When the thermal Ir ALD recipe on Ir(100) with Ir(HFAC)(CO)$_{2}$ dosed first and O$_{3}$ second (doses: 10 Pa for 2 s then 100 Pa for 10 s, with 5 s purges, hfac: hexafluoroacetylacetonate) is calculated with a mean-field microkinetic model on RPBE//rev-vdW-DF2 (worse than guessing on published processes) (remark: this model missed its lab check; the model has no sink for the precursor's carbon, so any that stays limits growth; etching; that may be false, as this functional puts deposition too far uphill; etching may be this functional's error), the net Ir growth per cycle (100 °C) is -1500 atoms/nm², the net Ir growth per cycle (200 °C) is -1.5e+07 atoms/nm², the net Ir growth per cycle (300 °C) is -1.2e+07 atoms/nm² and the net Ir growth per cycle (400 °C) is -1e+07 atoms/nm².